{"compound": "clean c-TaN(100) with a distorted structure", "system": "N atom (bonded to 2 C and Hf, and to Ta of the surface; N-C 1.47 Å, N-Hf 2.29 Å, N-surface Ta 2.30 Å; one of 2 alike) of intact adsorbed Hf(NMe2)4, adsorbate coverage of 0.65 per nm²", "method": "r2SCAN+rVV10", "remark": "the thin slab distorts; the surface is metastable, as it has a lower form", "height along the surface normal, measured from the adsorbate-free slab's topmost heavy atom [angstrom]": 1.8}
{"compound": "Ga vacancy point defect near the junction of GaN(0001) and Al0.25Ga0.75N lattice-coherent with it in the plane", "system": "Al0.25Ga0.75N side, 4.2 Å from interface 1, adjacent GaN (0001) with Ga polarity, 4 N bonded site", "method": "HSE06", "remark": "one site in one model; a metastable level; a broken-symmetry spin state; this method missed its lab check", "Franck–Condon (vertical) charge transition level, +1 → 0, above the GaN valence band edge [eV]": 1.06, "Franck-Condon relaxation energy in charge state 0 after the vertical transition from +1 [eV]": 0.36, "Franck–Condon (vertical) charge transition level, 0 → +1, above the GaN valence band edge [eV]": 0.34, "Franck-Condon relaxation energy in charge state +1 after the vertical transition from 0 [eV]": 0.35, "configuration-coordinate difference ΔQ between the +1 and 0 charge states [amu^½ Å]": 1.4}
{"compound": "surface-hydroxylated anatase TiO2(001) (4.7 OH_t/nm²)", "system": "C atom (in CH3O; bonded to 3 H and O) of the adsorbed product of the step OH* + MeOH → OMe* + H2O, adsorbate coverage of 0.78 per nm²", "method": "PBEsol ΔSCF on r2SCAN+rVV10 geometries", "remark": "not checked against measurements; the real surface's full reconstruction is left out; the product may have lower forms", "shift in carbon 1s binding energy from that of C bonded to 3 H and O in methanol vapor [eV]": -0.91}
{"compound": "amorphous In-Zn-O with In:Zn = 1:2", "system": "O atom (bonded to 4 Zn; 3.71 Å from the defect) at interstitial H (charge -1; as a hydroxyl; nearest metals Zn at 2.5 Å, Zn at 2.7 Å, In at 2.8 Å, Zn at 2.8 Å and In at 3.1 Å)", "method": "HSE06 on r2SCAN geometries", "remark": "such values missed their lab check; a learned potential made the glass; it may ionize in a larger cell; metals trap two of the electrons, and in HSE06 such forms are almost never as stable as charge +1; includes a lasting rearrangement of the glass", "¹⁷O NMR quadrupolar coupling parameter C_Q [MHz]": -1.16}